Computed values

Crystal  Case  Functional  Remark  ¹⁷O NMR quadrupolar coupling parameter C_Q [MHz]  Electric field gradient asymmetry parameter
amorphous InGaZnO$_4$ cooled from the melt at 270 K/ps  O atom (neighbours Ga at 1.78 Å (which has 4 O), Zn at 1.94 Å (4 O), Zn at 2.00 Å (3 O); 2.73 Å from the defect) at an O vacancy holding one H (charge +1; as H on metal; the missing O was bonded to 1 In, 1 Ga and 2 Zn; nearest metals Zn at 1.6 Å, In at 2.2 Å, Zn at 2.6 Å, Ga at 3.1 Å and In at 3.4 Å)  DFT (r2SCAN)  such values missed their lab check; a learned potential made the glass; includes a lasting rearrangement of the glass  4.33  0.63